With HSE06 hybrid DFT, we obtain for the (010) surface of Au2SnBi2 (P21/m) (4.3 Å film) (remark: doubtful) a work function of 4.23 eV.
With HSE06 hybrid DFT, we obtain for the (101) surface of NbW4Mo5 (P4/mmm) (9.3 Å film) a work function of 3.78 eV.
Calculations on the (100) surface of CdSnZn2Te4 (C2/m) (13.7 Å film) with HSE06 hybrid DFT (remark: doubtful) yield a work function of 4.62 eV.
Calculations on the (110) surface of Cu4As (I4/m) (8.2 Å film) with DFT-LDA yield a work function of 5.27 eV.
With MS1, we obtain for the (101) surface of SrMg3La2 (P4/mmm) (15.1 Å film) a work function of 2.82 eV.
With r2SCAN meta-GGA, we obtain for the (110) surface of TiW (Cmme) (6.4 Å film) a work function of 3.80 eV.
Calculations on the (10-10) surface of MgCuP (P-62m) (10.9 Å film) with r2SCAN+rVV10 (remark: doubtful) yield a work function of 2.98 eV.
Calculations on the (100) surface of SrPdAl3 (I4mm) (13.0 Å film) with DFT (PBEsol) yield a work function of 3.84 eV.
With HSEsol, we obtain for a (100) film of In2Te (about 9 Å thick, with Au for the outermost In) a work function of 5.06 eV.
With DFT (PBEsol), we obtain for the (10-10) surface of Y3CuAl3Si2 (P-62m) (11.9 Å film) a work function of 3.01 eV.
With HSE06 hybrid DFT, we obtain for the (110) surface of CoNi3Cu2 (P4mm) (3.5 Å film) (remark: doubtful: the cells may be in different spin or electronic states, so their differences needn't come from the stated change) a work function of 4.53 eV.
Calculations on the (001) surface of CaMg2Cu2 (C2/m) (10.0 Å film) with MS-B86bl yield a work function of 3.25 eV.
Calculations on a (001) film of MnGaSn (about 12 Å thick, with Zn for the outermost Sn) with HISS (remark: doubtful) yield a work function of 4.03 eV.
With BEEF-vdW, we obtain for the (111) surface of Ca2Rh6B (Fm-3m) (9.3 Å film) a work function of 4.13 eV.
Calculations on the (100) surface of Ta2Ru5As (Pbam) (5.4 Å film) with HSE06 hybrid DFT yield a work function of 4.27 eV.
Calculations on a (11-20) film of Pt2ZnGe2 (about 9 Å thick (on the ordered crystal's own axes)) with HISS yield a work function of 4.60 eV.